Computed values

La6RhIr2N (space group R3); r²SCAN; electrons per atom (filled shells, Ir 5d): 8.0; band centre from the Fermi level (filled shells, Ir 5d): -2.68 eV; electrons per atom (filled shells, N 2p): 4.0; band centre from the Fermi level (filled shells, N 2p): -2.76 eV
CsSnBrF$_{2}$ (space group Cm); r2SCAN+rVV10; electrons per atom (filled shells, Br 4p): 5.6; band centre from the valence band top (filled shells, Br 4p): -1.33 eV; electrons per atom (filled shells, F 2p): 5.7; band centre from the valence band top (filled shells, F 2p): -3.44 eV
Pt$_{3}$AgB (space group Imm2); r²SCAN; electrons per atom (filled shells, Pt 5d): 8.9; band centre from the Fermi level (filled shells, Pt 5d): -3.51 eV; electrons per atom (filled shells, Ag 4d): 9.9; band centre from the Fermi level (filled shells, Ag 4d): -4.07 eV; electrons per atom (filled shells, B 2p): 2.5; band centre from the Fermi level (filled shells, B 2p): -5.48 eV
FrHTe (space group Amm2); r2SCAN+rVV10; electrons per atom (filled shells, H 1s): 1.0; band centre from the valence band top (filled shells, H 1s): -7.63 eV; electrons per atom (filled shells, Te 5s): 1.9; band centre from the valence band top (filled shells, Te 5s): -10.25 eV; electrons per atom (filled shells, Te 5p): 4.8; band centre from the valence band top (filled shells, Te 5p): -1.49 eV
NiGa (space group C2/m); r²SCAN; electrons per atom (filled shells, Ni 3d): 8.9; band centre from the Fermi level (filled shells, Ni 3d): -2.10 eV; electrons per atom (filled shells, Ga 4s): 1.2; band centre from the Fermi level (filled shells, Ga 4s): -7.01 eV; electrons per atom (filled shells, Ga 4p): 2.3; band centre from the Fermi level (filled shells, Ga 4p): -4.12 eV
Ti$_{6}$Ge$_{2}$As (space group P$\bar{6}$2m); r²SCAN; electrons per atom (filled shells, Ti 3d): 3.0; band centre from the Fermi level (filled shells, Ti 3d): -1.57 eV; electrons per atom (filled shells, Ge 4s): 1.4; band centre from the Fermi level (filled shells, Ge 4s): -9.17 eV; electrons per atom (filled shells, Ge 4p): 3.3; band centre from the Fermi level (filled shells, Ge 4p): -3.03 eV
Ni$_{3}$Au$_{2}$Zn$_{4}$ (space group C2/m); r²SCAN; electrons per atom (filled shells, Ni 3d): 9.1; band centre from the Fermi level (filled shells, Ni 3d): -1.40 eV; electrons per atom (filled shells, Au 5d): 9.7; band centre from the Fermi level (filled shells, Au 5d): -5.45 eV; electrons per atom (filled shells, Zn 3d): 10; band centre from the Fermi level (filled shells, Zn 3d): -7.66 eV
CsPbRuBr6 (space group C2); r2SCAN+rVV10; electrons per atom (filled shells, Cs 5p): 6.0; band centre from the valence band top (filled shells, Cs 5p): -8.06 eV; electrons per atom (filled shells, Pb 6s): 2.0; band centre from the valence band top (filled shells, Pb 6s): -7.45 eV; electrons per atom (filled shells, Pb 6p): 1.4; electrons per atom (filled shells, Ru 4d): 6.8
Ba$_{6}$Bi$_{3}$O$_{2}$ (space group I4/mmm); r2SCAN+rVV10; electrons per atom (filled shells, O 2p): 5.3; band centre from the Fermi level (filled shells, O 2p): -2.24 eV
NiPtSnO$_{6}$ (space group P4$_{2}$nm); r2SCAN+U; electrons per atom (filled shells, Sn 5p): 0.8; band centre from the Fermi level (filled shells, Sn 5p): -4.61 eV; electrons per atom (filled shells, O 2p): 4.9; band centre from the Fermi level (filled shells, O 2p): -3.22 eV
Tl$_{2}$AmP$_{2}$S$_{7}$ (space group C2/m); r2SCAN+rVV10; electrons per atom (filled shells, Tl 6s): 1.9; band centre from the valence band top (filled shells, Tl 6s): -3.96 eV; electrons per atom (filled shells, Tl 6p): 0.8; electrons per atom (filled shells, Am 6d): 1.9; electrons per atom (filled shells, Am 5f): 6.3; band centre from the valence band top (filled shells, Am 5f): -0.69 eV
MgZnGeO$_{4}$ (space group Imma); r²SCAN; electrons per atom (filled shells, O 2p): 5.2; band centre from the valence band top (filled shells, O 2p): -2.84 eV
DyCoGa (space group Pnma); r²SCAN; electrons per atom (filled shells, Ga 4p): 2.5; band centre from the Fermi level (filled shells, Ga 4p): -2.39 eV
Fe5IrPt4 (space group Pmmm); r²SCAN; electrons per atom (filled shells, Fe 3d): 6.5; band centre from the Fermi level (filled shells, Fe 3d): -3.86 eV; electrons per atom (filled shells, Ir 5d): 8.1; band centre from the Fermi level (filled shells, Ir 5d): -3.42 eV; electrons per atom (filled shells, Pt 5d): 9.0; band centre from the Fermi level (filled shells, Pt 5d): -4.17 eV
LaPd6Ga4 (space group P-6m2); r²SCAN; electrons per atom (filled shells, Ga 4s): 1.2; band centre from the Fermi level (filled shells, Ga 4s): -6.76 eV; electrons per atom (filled shells, Ga 4p): 2.1; band centre from the Fermi level (filled shells, Ga 4p): -3.47 eV
Sc$_{2}$GaSn (space group P2$_{1}$/m); r²SCAN; electrons per atom (filled shells, Sn 5s): 1.3; band centre from the Fermi level (filled shells, Sn 5s): -7.72 eV; electrons per atom (filled shells, Sn 5p): 3.1; band centre from the Fermi level (filled shells, Sn 5p): -2.63 eV
Na$_{3}$Cu$_{2}$IrO$_{6}$ (space group C2/m); r2SCAN+U; electrons per atom (filled shells, Cu 3d): 9.2; band centre from the valence band top (filled shells, Cu 3d): -4.00 eV; electrons per atom (filled shells, Ir 5d): 6.4; band centre from the valence band top (filled shells, Ir 5d): -4.30 eV; electrons per atom (filled shells, O 2p): 5.1; band centre from the valence band top (filled shells, O 2p): -3.64 eV
Pt$_{9}$CuIn$_{2}$ (space group P4/mmm); r²SCAN; electrons per atom (filled shells, Pt 5d): 9.0; band centre from the Fermi level (filled shells, Pt 5d): -3.24 eV; electrons per atom (filled shells, Cu 3d): 9.7; band centre from the Fermi level (filled shells, Cu 3d): -2.21 eV; electrons per atom (filled shells, In 5s): 1.1; band centre from the Fermi level (filled shells, In 5s): -6.72 eV
Ti$_{4}$AsN$_{3}$ (space group P6$_{3}$/mmc); r²SCAN; electrons per atom (filled shells, Ti 3d): 2.6; band centre from the Fermi level (filled shells, Ti 3d): -3.40 eV; electrons per atom (filled shells, As 4s): 1.6; band centre from the Fermi level (filled shells, As 4s): -11.86 eV; electrons per atom (filled shells, As 4p): 3.6; band centre from the Fermi level (filled shells, As 4p): -3.92 eV
scheelite-type LiBiMo$_{2}$O$_{8}$ (space group I$\bar{4}$); r²SCAN; electrons per atom (filled shells, O 2p): 4.8; band centre from the valence band top (filled shells, O 2p): -2.76 eV
AgAu5Ga2 (space group Immm); r²SCAN; electrons per atom (filled shells, Ga 4p): 2.4; band centre from the Fermi level (filled shells, Ga 4p): -4.29 eV
Ag4Au4Bi (space group I4/mmm); r²SCAN; electrons per atom (filled shells, Ag 4d): 9.9; band centre from the Fermi level (filled shells, Ag 4d): -4.73 eV; electrons per atom (filled shells, Au 5d): 9.8; band centre from the Fermi level (filled shells, Au 5d): -4.31 eV; electrons per atom (filled shells, Bi 6s): 1.9; band centre from the Fermi level (filled shells, Bi 6s): -11.09 eV
C$_{12}$H$_{15}$Cl$_{3}$NO$_{5}$P (space group P2$_{1}$); r2SCAN+rVV10; electrons per atom (filled shells, O 2p): 4.6; band centre from the valence band top (filled shells, O 2p): -3.28 eV; electrons per atom (filled shells, N 2p): 3.2; band centre from the valence band top (filled shells, N 2p): -4.44 eV; electrons per atom (filled shells, Cl 3p): 5.0; band centre from the valence band top (filled shells, Cl 3p): -3.03 eV
Y$_{2}$Ir$_{3}$ZnGe$_{4}$ (space group P$\bar{4}$m2); r²SCAN; electrons per atom (filled shells, Y 4d): 2.1; band centre from the Fermi level (filled shells, Y 4d): -2.68 eV; electrons per atom (filled shells, Ir 5d): 8.2; band centre from the Fermi level (filled shells, Ir 5d): -3.05 eV; electrons per atom (filled shells, Zn 3d): 9.9; band centre from the Fermi level (filled shells, Zn 3d): -7.81 eV
Ba3Ta2S7 (space group I4/mmm); r2SCAN+rVV10; electrons per atom (filled shells, Ba 5p): 6.0; band centre from the Fermi level (filled shells, Ba 5p): -13.65 eV; electrons per atom (filled shells, Ta 5d): 3.9; electrons per atom (filled shells, S 3p): 4.9; band centre from the Fermi level (filled shells, S 3p): -3.77 eV
Y4IrCl5 (space group C2/m); r2SCAN+rVV10; electrons per atom (filled shells, Y 4d): 1.8; band centre from the Fermi level (filled shells, Y 4d): -3.14 eV; electrons per atom (filled shells, Ir 5d): 7.9; band centre from the Fermi level (filled shells, Ir 5d): -3.10 eV; electrons per atom (filled shells, Cl 3p): 5.4; band centre from the Fermi level (filled shells, Cl 3p): -6.33 eV
Sr$_{2}$ScAu$_{4}$Ga$_{3}$ (space group P$\bar{4}$m2); r²SCAN; electrons per atom (filled shells, Sc 3d): 1.8; band centre from the Fermi level (filled shells, Sc 3d): -2.17 eV; electrons per atom (filled shells, Au 5d): 9.6; band centre from the Fermi level (filled shells, Au 5d): -5.14 eV; electrons per atom (filled shells, Ga 4s): 1.5; band centre from the Fermi level (filled shells, Ga 4s): -6.45 eV
Ca4Mg[B4O6(OH)6](CO3)2 (space group C2/m); r2SCAN+rVV10; electrons per atom (filled shells, H 1s): 0.4; band centre from the valence band top (filled shells, H 1s): -6.42 eV; electrons per atom (filled shells, B 2p): 1.0; band centre from the valence band top (filled shells, B 2p): -5.32 eV; electrons per atom (filled shells, C 2p): 1.3; band centre from the valence band top (filled shells, C 2p): -5.69 eV
LiTaSiO$_{5}$ (space group C2/c); r²SCAN; electrons per atom (filled shells, Ta 5d): 2.3; band centre from the valence band top (filled shells, Ta 5d): -3.82 eV; electrons per atom (filled shells, Si 3p): 0.8; band centre from the valence band top (filled shells, Si 3p): -4.06 eV; electrons per atom (filled shells, O 2p): 5.1; band centre from the valence band top (filled shells, O 2p): -2.42 eV
SrNi$_{4}$Zn$_{8}$ (space group I4/mmm); r²SCAN; electrons per atom (filled shells, Ni 3d): 9.1; band centre from the Fermi level (filled shells, Ni 3d): -1.76 eV; electrons per atom (filled shells, Zn 3d): 10; band centre from the Fermi level (filled shells, Zn 3d): -7.53 eV
Ag2In8Sn3 (space group C2/m); r²SCAN; electrons per atom (filled shells, Ag 4d): 9.7; band centre from the Fermi level (filled shells, Ag 4d): -5.49 eV; electrons per atom (filled shells, In 5s): 1.3; band centre from the Fermi level (filled shells, In 5s): -4.82 eV; electrons per atom (filled shells, In 5p): 1.8; band centre from the Fermi level (filled shells, In 5p): -3.36 eV
Ag2AuTe3 (space group Immm); r²SCAN; electrons per atom (filled shells, Te 5p): 4.5; band centre from the Fermi level (filled shells, Te 5p): -3.04 eV